crystal  symmetry  theory  orientationally averaged effective hole mass (harmonic average) [m_0]
In5P3Sb2  C2  r²SCAN  0.095